Simulation summary

Ga3PAs2 (Pmm2) (+3% biaxial strain in the (100) plane) was studied in PBEsol, where its maximum first-shell P–neighbour separation r_max equals 2.426 Å and its out-of-plane strain normal to (100) equals -1.363 %.
Zn3P2O8 (C2/c) (-1.2% uniaxial strain along [001]) was studied in PBE, where its maximum first-shell P–neighbour separation r_max equals 1.581 Å and its average Poisson strain equals 0.292 %.
Within PBEsol, Hg4PbSiP4 (Amm2) is found to have a maximum first-shell P–neighbour separation r_max of 2.166 Å.
ordered In0.8Al0.2P (Imm2) was studied in PBE, where its maximum first-shell P–neighbour separation r_max equals 2.583 Å.
Within PBE, In5P2As2Sb (Imm2) (-3% biaxial strain in the (001) plane) is found to have a maximum first-shell P–neighbour separation r_max of 2.596 Å and an out-of-plane strain normal to (001) of 3.094 %.
Within PBE, ordered In0.2Ga0.8P (Imm2) (+1.5% uniaxial deformation along [100]) is found to have a maximum first-shell P–neighbour separation r_max of 2.560 Å and an average Poisson strain of -0.326 %.
Within PBEsol, ordered GaP0.4As0.6 (Cm) (+1.5% uniaxial deformation along [100]) is found to have a maximum first-shell P–neighbour separation r_max of 2.389 Å and an average Poisson strain of -0.286 %.
Mg2Zn2Si4P3N5 (P1) (+2% uniaxial deformation along [100]) was studied in PBE, where its maximum first-shell P–neighbour separation r_max equals 2.404 Å and its average Poisson strain equals -0.506 %.